Computed values

[RPBE on rescaled rev-vdW-DF2 geometries] substitutional Mn at a site 2.1 Å below the Cu(111) surface (remark: the same calculation in rev-vdW-DF2 missed its lab check on pure metals): substitutional formation energy referenced to a free Mn atom and solid Cu = -2.94 eV, seg. energy (ref. like site at depth 4.1 Å, negative favors this site) = 0.02 eV